First-principles data

Formula	Space group	Theory	Volumetric mass density [g cm⁻³]	Energy above the lowest-energy combination of other phases [meV per atom]	Cohesive energy Ec [eV atom⁻¹]	DOS at EF [per eV per atom]
orthorhombic Sr2Ni9Sb	Cmmm	DFT (r2SCAN)	7.62	202	4.07	0.75